First-principles data

[r²SCAN ΔSCF on r²SCAN+rVV10 geometries] bare Ni(111), Mo atom (in Cl4Mo; bonded to 4 Cl, and to 3 Ni of the surface) of the adsorbed product of the step MoCl5 → MoCl4* + Cl*, coverage 1.20 per nm² (remark: its lab check passed, but had no case like this; its calibration, in a metal, may not carry over; the product may have lower forms; about the mean of a spin-split line; less sure for a transition metal in a compound): core-level Mo 3d5/2 binding energy (from the Fermi level, calibrated to one measured line) = 228.00 eV
[HSE06 ΔSCF on r²SCAN+rVV10 geometries] Si(100)-2×1 surface saturated with H–Si–Si–OH dimers, all oriented the same way within a row, Mo atom (in C12H31MoN4; bonded to 4 N, and to O of the surface) of reacted Mo(NtBu)2(NMe2)2 (turned into C12H31MoN4 (with H from the slab, on O)), coverage 0.42 per nm² (remark: its lab check passed, but had no case like this; the surface is metastable, as it has a lower form; its calibration, in a metal, may not carry over; other products may be lower; less sure, as electrons probably drifted into a level that the hole pulls down; less sure for a transition metal in a compound): core-level Mo 3d5/2 binding energy (from the vacuum level of the adsorbate-free surface, calibrated to one measured line) = 235.64 eV
[PBEsol ΔSCF on r²SCAN+rVV10 geometries] clean Mo(110) surface, surface Mo atom (bonded to 10 Mo, and to C of the adsorbate; level with the adsorbate-free surface's top heavy atom; one of 3 alike) beside intact adsorbed Mo(C6H6)2, coverage 0.89 per nm² (remark: its lab check passed, but had no case like this; partly dissociated, with a bond stretched by over 18%): core-level Mo 3d5/2 binding energy (from the Fermi level, calibrated to one measured line) = 227.76 eV, core-level Mo 3d5/2 binding-energy shift (relative to the substrate's own line) = -0.13 eV
[HSE06 ΔSCF on r²SCAN+rVV10 geometries] clean (10-10)-oriented GaN surface, Mo atom (bonded to 6 C, and to Ga of the surface) of intact adsorbed Mo(CO)6, coverage 1.01 per nm² (remark: its lab check passed, but had no case like this; its calibration, in a metal, may not carry over; less sure for a transition metal in a compound): core-level Mo 3d5/2 binding energy (from the vacuum level of the adsorbate-free surface, calibrated to one measured line) = 234.05 eV
[r²SCAN ΔSCF on r²SCAN+rVV10 geometries] clean Ir(111) surface, Mo atom (in Cl2MoO; bonded to O and 2 Cl, and to 2 Ir of the surface) of the adsorbed product of the step MoO2Cl2 → MoOCl2* + O*, coverage 0.98 per nm² (remark: its lab check passed, but had no case like this; its calibration, in a metal, may not carry over; the product may have lower forms; less sure for a transition metal in a compound): core-level Mo 3d5/2 binding energy (from the Fermi level, calibrated to one measured line) = 229.36 eV